We ran rev-vdW-DF2//r²SCAN+rVV10 on the removal of one surface atom as SiBr(g) on mixed H/Br-terminated Si(100)-(2×1), made from the one-H-per-dimer-atom surface by replacing 5.1 H per nm² with Br (1.18 nm² surface cell) (remark: not checked against measurements; an upper bound) and found that its removal energy (at the easiest site found, with any ligands taken from the surface) is 5.71 eV.

When the removal of one surface atom as H2O(g) on restructured clean β-Ga2O3(010) after a surface uptake of 7.3 HBr nm⁻² (1.37 nm² surface cell) is calculated with HSE06//r²SCAN+rVV10 (remark: not checked against measurements; a rebuilt layer, which a real surface needn't reach; an upper bound), the removal energy (at the easiest site found, with any ligands taken from the surface) is 1.83 eV.